[hybrid DFT (HSE06)] Sr2TaNO3 (Cmcm), phosphorus substitutional on nitrogen (PN), 25% P: theoretical largest energy gap near the Fermi level = 1.377 eV, theoretical HOMO-LUMO gap = 1.377 eV
[rev-vdW-DF2] La2Ni4InGa3 (P-4m2), neutral lanthanum interstitial (La_i), 30-atom cell, from the pure elements (remark: doubtful: it includes the strain energy of another functional's geometry): defect formation enthalpy ΔHf = 3.17 eV